Computed values

Calculations on the reaction Sc(acac)3(g) + SiH2Cl2(g) → ScSi(s) + 9/4 CH3C(O)CHCCH2(g) + 15/4 CO(g) + 15/4 H2(g) + 2 HCl(g) (acac: acetylacetonate) with optB88-vdW//rev-vdW-DF2 (remark: this method missed its lab check, putting depositions too far uphill) yield a reaction energy (electronic) of 16.34 eV, a reaction free energy at 200 °C with each gas at 1 bar of 8.07 eV, a reaction free energy at 300 °C with each gas at 1 bar of 6.61 eV and a reaction free energy at 400 °C with each gas at 1 bar of 5.15 eV.

Calculations on an O atom (neighbours Ga at 1.81 Å (which has 4 O), In at 2.14 Å (6 O), In at 2.21 Å (5 O); 3.12 Å from the defect) at an O vacancy (charge 0; the missing O was bonded to 1 In, 1 Ga and 2 Zn; nearest metals Ga at 1.7 Å, Zn at 2.0 Å, In at 2.4 Å, Zn at 2.5 Å and Ga at 3.2 Å) in a-InGaZnO (In:Ga:Zn = 3:2:1) (1 eV broadening applied, energy calibrant: measured ZnO peak) with r2SCAN with a full core hole (remark: not checked against measurements; a learned potential made the glass) yield an O K-edge absorption cross section at the 1st of 3 peaks of 0.95 Mb, an O K-edge XANES peak height (absolute cross section, 2nd of 3 peaks) of 0.86 Mb and an O K-edge XANES peak cross-section (peak 3 of 3) of 0.44 Mb.

With DFT-HSE06, we obtain for P on Ga's site in GaAlSb2 (space group P-4m2) (an ordered alloy) a photoluminescence linewidth at 300 K for recombination of a valence-band hole with the defect in charge state 0 of 0.17 eV.

With DFT-r2SCAN, we obtain for an O atom (bonded to 2 In and 1 Ga; 2.95 Å from the defect) at an O vacancy holding one H (charge +1; as H on metal; the missing O was bonded to 3 Ga; nearest metals Ga at 1.7 Å, Ga at 2.0 Å, Ga at 2.3 Å, Ga at 3.3 Å and In at 3.5 Å) in amorphous oxide of In and Ga in the atomic ratio 1:1 (remark: not checked against measurements; a learned potential made the glass; without the cell's charged background, about 0.2 eV higher per unit of positive charge; with the core hole its sign may differ) an O 1s XPS binding energy shift (initial-state approximation) referenced to the mean of all O sites in the defect-free film of -0.06 eV and an O 1s binding energy shift in the initial-state approximation, relative to the same atom without the defect of 0.01 eV.

With DFT-r2SCAN, we obtain for an O atom (bonded to 2 In and 1 Ga; 3.57 Å from the defect) at interstitial H (charge -1; as a hydroxyl; nearest metals In at 2.5 Å, In at 2.5 Å, In at 2.8 Å, In at 3.0 Å and In at 3.3 Å) in amorphous oxide of In and Ga in the atomic ratio 3:1 (remark: such values missed their lab check; a learned potential made the glass; it may ionize in a larger cell; metals trap two of the electrons, and in HSE06 such forms are almost never as stable as charge +1; includes a lasting rearrangement of the glass) a ¹⁷O QCC (C_Q) of 5.49 MHz and a quadrupole asymmetry parameter η of 0.41.

Calculations on a Zn atom (bonded to 4 O at 1.97 to 2.05 Å) in amorphous In-Zn oxide (In:Zn = 2:1) (defect-free, quenched sample 4) with r2SCAN with semicore states (remark: such values missed their lab check; a learned potential made the glass; the sign means little, as η is near 1) yield a zinc-67 quadrupolar coupling C_Q of -15.0 MHz.

With r2SCAN+rVV10, we obtain for HfO2 in the tetragonal P42/nmc phase with 3.12% anion-site C substitution and compensating vacancies on 3.12% of the O sites (Hf32C2O60 supercell, cell shape and volume relaxed to zero stress) (remark: not checked against measurements; the tetragonal cell is distorted, and is tetragonal only on average) an average high-frequency dielectric constant ε_∞ of 4.99.

Calculations on an O atom (bonded to 1 In, 1 Ga and 2 Zn; 2.59 Å from the defect) at interstitial H (charge -1; as H on metal; nearest metals Ga at 1.6 Å, Zn at 2.6 Å, Ga at 2.8 Å, Zn at 2.9 Å and In at 3.0 Å) in a-InGaZnO (In:Ga:Zn = 1:2:1) with DFT-r2SCAN (remark: not checked against measurements; a learned potential made the glass; usually not the lowest form at this charge; includes a lasting rearrangement of the glass; without the cell's charged background, about 0.2 eV higher per unit of positive charge; with the core hole its sign may differ) yield an O 1s XPS binding energy shift (initial-state approximation) referenced to the mean of all O sites in the defect-free film of -0.21 eV and an O 1s binding energy shift in the initial-state approximation, relative to the same atom without the defect of -0.10 eV.

Calculations on C substituting for O, with H added, near the a-HfO2/a-InGaZnO4 interface (a-InGaZnO4 side of interface 1, d = 3.1 Å) with DFT-r2SCAN (remark: one site in one model; includes a wider rearrangement of the stack; an unsure charge correction; the passivant doesn't stay bonded at the defect; its depth differs with its charge; not checked against measurements) yield a binding energy of H relative to a free H atom (positive if bound), charge state +6 before and after binding of 0.10 eV, a binding energy with respect to atomic H (positive = exothermic binding) at E_F = E_V of amorphous InGaZnO4 of 5.00 eV, a binding energy E_b referenced to an isolated H atom, positive for a bound state, for the Fermi level at the middle of the amorphous InGaZnO4 band gap of 4.25 eV and a binding energy E_b referenced to an isolated H atom, positive for a bound state, for the Fermi level at the conduction band minimum of amorphous InGaZnO4 of 3.49 eV.

With optB88-vdW//rev-vdW-DF2, we obtain for MoO2Br2(a) → MoO2Br(a) + Br(a) on the Si-terminated (110) face of Mo5Si3 (remark: the same calculation in rev-vdW-DF2 missed its lab check; the barrier may be too low, as DFT didn't follow the whole path; it probably has a faster way to split) an activation energy from the adsorbed reactant of 0.42 eV and a transition-state energy relative to the gas-phase reactant of -2.43 eV.

Calculations on water-induced Ga–As bond scission in aqueous Ga(OH)2(H2O)-AsH2 (a molecular model of GaAs) (no further explicit waters, etchant at 1 mol/L, hydrolysis) with PBE0-D3(BJ)/SMD//B3LYP-D4 (remark: this method missed its lab check; includes the metal's uptake of water; the metal may hold too few waters) yield a Gibbs free energy change ΔG on going from the separated reactants to the second TS (Ga–As scission) at 25 °C of 37.5 kJ mol⁻¹.

With PBE0-D3(BJ)//ωB97X-D3(BJ), we obtain for the gas-phase formation of NiHCl and GeH3Cl from NiCl2 and GeH4 via ligand exchange (remark: not checked against measurements) a reaction enthalpy ΔH_r (298 K) of 79.3 kJ mol⁻¹.

Calculations on a Ga atom (bonded to 5 O; 2.74 Å from the defect) at interstitial H (charge -1; as a hydroxyl; nearest metals Ga at 2.4 Å, Ga at 2.5 Å, Ga at 2.7 Å, Ga at 2.8 Å and In at 3.2 Å) in amorphous In-Ga oxide (In:Ga = 1:2) with DFT-r2SCAN (remark: such values missed their lab check; a learned potential made the glass; it may ionize in a larger cell; metals trap two of the electrons, and in HSE06 such forms are almost never as stable as charge +1) yield a ⁷¹Ga QCC (C_Q) of 20.8 MHz and a quadrupole asymmetry parameter η of 0.18.

With HSE06-D3(BJ)//r2SCAN+rVV10, we obtain for the etch step (*Ge)2(*GeH)Si(OH) + HF(g) → (*Ge)(*GeH)SiF(OH) + *GeH (HF breaking the Si-Ge back bond) on Si0.5Ge0.5(100), with OH on each dimer's Si and H on its Ge, on alternate sides of the row (at the Si that starts bonded to O at 1.66, Ge at 2.38, Ge at 2.39 and Ge at 2.46 Å, whose 2.38 Å bond breaks, 1.22 nm² cell) (remark: r2SCAN+rVV10 missed its lab check on barriers; one random arrangement of the alloy) an E_a (from the adsorbed state) of 1.92 eV, a TS energy relative to isolated reactants of 1.28 eV and a backward activation energy E_a,b of 1.80 eV.

With DFT-HSE06, we obtain for the (Y(Al) + Mg(Al)) complex in wurtzite AlN (space group P6_3mc, No. 186) (ground-state configuration in each charge state) (remark: not checked against measurements) an E_f(strained) − E_f(unstrained) for q = +1 at E_F = E_VBM, hydrostatic ΔV/V_0 = -1.5% of 334 meV, an E_f(strained) − E_f(unstrained) for q = +1 at E_F = E_VBM, hydrostatic ΔV/V_0 = +1.5% of -329 meV, a formation energy at -2% (001) biaxial strain relative to the unstrained crystal, charge state +1, Fermi level at the valence band maximum of 637 meV, a formation energy at -1% strain under [100] uniaxial stress relative to the unstrained crystal, charge state +1, energetically most favourable orientation, Fermi level at the valence band maximum of 85 meV and a formation energy at +1% strain under [100] uniaxial stress relative to the unstrained crystal, charge state +1, energetically most favourable orientation, Fermi level at the valence band maximum of -142 meV.

Calculations on a Zn atom (bonded to 4 O at 1.94 to 2.17 Å) in amorphous In-Ga-Zn oxide (In:Ga:Zn = 2:1:3) (defect-free, quenched sample 7) with LAK on r2SCAN geometries (remark: such values missed their lab check; a learned potential made the glass) yield a zinc-67 quadrupolar coupling C_Q of 31.1 MHz.

With DFT-HSE06, we obtain for an In vacancy near the interface of Al2O3 on In-terminated InP(001) (9.4 Å into the InP from interface 2, the lower cation-terminated (001) face of InP against Al2O3, at a site bonded to 4 P) (remark: one site in one model; a metastable level; this method missed its lab check) a vertical transition level relative to the valence band maximum of InP, q = -2 → -3 of 1.46 eV, a Franck-Condon relaxation energy in charge state -3 after the vertical transition from -2 of 0.45 eV, a vertical transition level relative to the valence band maximum of InP, q = -3 → -2 of 0.75 eV, a Franck-Condon relaxation energy in charge state -2 after the vertical transition from -3 of 0.26 eV and a ΔQ between the relaxed geometries of charge states -2 and -3 of 4.7 amu^½ Å.

With binary-encounter-Bethe (BEB) theory on G0W0 levels//ωB97X-D3(BJ), we obtain for gaseous ScCp (name: (cyclopentadienyl)scandium) (remark: not checked against measurements) a total ionization cross section at an incident electron energy of 8 eV of 1.37 Å², a total ionization cross section at an incident electron energy of 10 eV of 2.70 Å², a total ionization cross section at an incident electron energy of 12 eV of 4.11 Å², a total ionization cross section at an incident electron energy of 15 eV of 6.21 Å², a total ionization cross section at an incident electron energy of 20 eV of 9.56 Å² and a total ionization cross section at an incident electron energy of 30 eV of 13.9 Å².

With DFT-HSE06, we obtain for Pt on Si's site with added H near the interface of SiO2 on Si0.75Ge0.25(001) strained to Si (Si0.75Ge0.25 side of interface 1, d = 3.4 Å) (remark: one site in one model; not checked against measurements) an energy released on binding a free H atom with the Fermi level at the bottom of the Si0.75Ge0.25 conduction band of 2.63 eV.

Calculations on the reaction SiBrN(CH3)2* → SiN(CH3)2* + Br* on Si/Ti-terminated C54-TiSi2(131) (axes a < b < c) with RPBE//rev-vdW-DF2 (remark: a pose with a barely broken bond is lower; an earlier saddle may be higher; the top lies below the separated reactants or products) yield an activation energy from the adsorbed reactant of -0.08 eV.

With RPBE//rev-vdW-DF2, we obtain for the reaction Rh(EtCp)(chd)* → Rh(cyclo[CH2CHCHCHCHCH])(EtCp)* + H* on Rh(211) precovered with 7.9 NH per nm² (1.78 nm² cell, chd: 1,3-cyclohexadiene) (remark: the reactant is unbound in this method, so this means little) an activation energy from the adsorbed reactant of 1.42 eV.

Calculations on AlCo (space group Pm-3m, No. 221) (under uniaxial tension along [100], all other stress components relaxed) with DFT-r2SCAN (remark: run without spin, though a magnetic state lies lower at the highest stress; past the first instability in r2SCAN) yield a true axial stress σ_t under 57.5% tensile strain of 47.9 GPa, a true axial stress σ_t under 60% tensile strain of 48.3 GPa, a true axial stress σ_t under 62.5% tensile strain of 48.5 GPa, a true axial stress σ_t under 65% tensile strain of 48.4 GPa, a true axial stress σ_t under 67.5% tensile strain of 47.9 GPa and a true axial stress σ_t under 70% tensile strain of 47.3 GPa.

Calculations on an O atom (bonded to 3 Ga at 1.85 to 1.95 Å) (the higher in coupling of 2 such) in amorphous Ga-Zn oxide (Ga:Zn = 5:1) (defect-free, quenched sample 8) with LAK on r2SCAN geometries (remark: such values missed their lab check; a learned potential made the glass) yield a ¹⁷O QCC (C_Q) of 5.14 MHz.

Calculations on an In atom (bonded to 6 O; 2.64 Å from the defect) at interstitial H (charge +1; as a hydroxyl; nearest metals Zn at 2.5 Å, In at 2.6 Å, In at 2.7 Å, Zn at 2.9 Å and In at 3.1 Å) in a-InGaZnO (In:Ga:Zn = 2:1:2) with LAK on r2SCAN geometries (remark: such values missed their lab check, which had only other elements; a learned potential made the glass) yield a ¹¹⁵In quadrupolar coupling constant C_Q of 91 MHz.